formula & space group & system & functional & result & expt. \\
\hline
rutile SnO2 & - & - & an independent-particle absorption spectrum (r2SCAN, shifted to HSE06's gap) & calculated height of the onset of absorption above the band gap 0.78 eV; birefringence at 589 nm 0.073; refractive index at 589 nm 1.98 & size of the birefringence 0.097 (cassiterite (rutile), at 589 nm), refractive index 2 (rutile, approximate) \\
Li4Mn3V3W2O16 & Cm, no. 8 & gap: own, wavelength: 589, thickness: 500 & r2SCAN+U & calculated height of the onset of absorption above the band gap 0.27 eV; calculated Kane energy of the transition across the least direct gap 0.02 eV; refractive index at 589 nm 2.41; birefringence at 589 nm 0.384 & - \\
Mg2SnGeP4 & I-4, no. 82 & - & an independent-particle absorption spectrum (r2SCAN, shifted to HSE06's gap) & calculated height of the onset of absorption above the band gap 0.30 eV; birefringence at 589 nm 0.088; refractive index at 589 nm 3.21 & - \\
Ca5Al2As6 & Pbam & - & an independent-particle absorption spectrum (r2SCAN, shifted to r2SCAN+rVV10's gap) & calculated height of the onset of absorption above the band gap 0.58 eV & - \\